Calculated properties

Within r²SCAN on HSE06 geometries, a hydrogen interstitial defect in monoclinic HZO (HfZrO4) (space group #7) (polar orthorhombic phase, Hf and Zr in alternate (001) planes, charge 0, spin 1/2, about C1 symmetry, nucleus: Zr with 7 O at 2.10 to 2.29 Å and 1 H at 2.56 Å, with the most spin) (remark: hardly checked against measurements for such a metal; this charge is never the stable one; much of the isotropic part may be the PAW potential's error; the isotropic part is numerically unsure by about 3 MHz; the orbital term is left out, and may be large; the isotropic part lacks core polarization; in a test radical the isotropic part was over 25% off the all-electron value) is found to have an isotropic ⁹¹Zr hyperfine coupling a of 34.0 MHz.